Calculated properties

compound	space group	theory	result
InSbTe₂	P2₁/m	r2SCAN+rVV10	Fermi-level density of states g(E_F) in the presence of SOC 0.14 per eV per atom
Zr2WPt	P4/mmm	r²SCAN	Fermi-level density of states g(E_F) in the presence of SOC 0.63 per eV per atom; cohesive energy E_c including the spin-orbit interaction 6.47 eV per atom
Hf3PtCu2Zn3	P-62m	r²SCAN	Fermi-level density of states g(E_F) in the presence of SOC 0.63 per eV per atom; cohesive energy E_c including the spin-orbit interaction 4.35 eV per atom
Cd₂YbGd	Fm-3m	r²SCAN	Fermi-level density of states g(E_F) in the presence of SOC 1.43 per eV per atom
Ru₂ThB₂	Fddd	r²SCAN	Fermi-level density of states g(E_F) in the presence of SOC 0.28 per eV per atom
BiPd₆Fe	P4/mmm	r²SCAN	Fermi-level density of states g(E_F) in the presence of SOC 0.43 per eV per atom
Au₂Ag	I4₁/amd	r²SCAN	Fermi-level density of states g(E_F) in the presence of SOC 0.28 per eV per atom
Ga₂Au₂YLa	P-3m1	r²SCAN	Fermi-level density of states g(E_F) in the presence of SOC 0.44 per eV per atom
HfZrFeNi	F-43m	r²SCAN	Fermi-level density of states g(E_F) in the presence of SOC 0.96 per eV per atom; cohesive energy E_c including the spin-orbit interaction 5.41 eV per atom
Pt₂Ni₅Mo₂	C2/m	r²SCAN	Fermi-level density of states g(E_F) in the presence of SOC 1.01 per eV per atom
PdNi₃Ti₂HfAs₄	Pm	r²SCAN	Fermi-level density of states g(E_F) in the presence of SOC 0.21 per eV per atom
Na₂RbTe₂	P2₁/m	r2SCAN+rVV10	Fermi-level density of states g(E_F) in the presence of SOC 0.05 per eV per atom
Pd₃ZrHf₂	P4/mmm	r²SCAN	Fermi-level density of states g(E_F) in the presence of SOC 0.76 per eV per atom
Sn₃CuPd₄La₂	P-4m2	r²SCAN	Fermi-level density of states g(E_F) in the presence of SOC 0.57 per eV per atom
Au₂Pd₃V	C2/m	r²SCAN	Fermi-level density of states g(E_F) in the presence of SOC 0.57 per eV per atom
Sr2CrReO6	Fm-3m	r2SCAN+U	Fermi-level density of states g(E_F) in the presence of SOC 0.27 per eV per atom
Au₂SbTe	R3m	r²SCAN	Fermi-level density of states g(E_F) in the presence of SOC 0.38 per eV per atom
IrNi₃Si₂	Pmc2₁	r²SCAN	Fermi-level density of states g(E_F) in the presence of SOC 0.27 per eV per atom; cohesive energy E_c including the spin-orbit interaction 5.44 eV per atom
Al₈Ir₄V₃	Pm-3m	r²SCAN	Fermi-level density of states g(E_F) in the presence of SOC 0.52 per eV per atom; cohesive energy E_c including the spin-orbit interaction 5.33 eV per atom
PtPdMg₆	R-3m	r²SCAN	Fermi-level density of states g(E_F) in the presence of SOC 0.34 per eV per atom
CuPtIrMg₃Y₃	P-6	r²SCAN	Fermi-level density of states g(E_F) in the presence of SOC 0.73 per eV per atom; cohesive energy E_c including the spin-orbit interaction 4.28 eV per atom
MnRh2Ir8	C2/m	r²SCAN	Fermi-level density of states g(E_F) in the presence of SOC 0.93 per eV per atom; cohesive energy E_c including the spin-orbit interaction 6.00 eV per atom
InAu₄Y₅	P4/mmm	r²SCAN	Fermi-level density of states g(E_F) in the presence of SOC 0.54 per eV per atom
Ta6Nb3Ru	P21/m	r²SCAN	Fermi-level density of states g(E_F) in the presence of SOC 1.09 per eV per atom; cohesive energy E_c including the spin-orbit interaction 7.15 eV per atom